Crystal  Symmetry  Theory  Remark  ΔEf [eV atom⁻¹]
Cs₂PbGeCl₆  No. 123  DFT-LDA  doubtful: it includes the strain energy of another functional's geometry  -1.66
AgCuNiSn  No. 160  AM05  doubtful: it includes the strain energy of another functional's geometry  0.00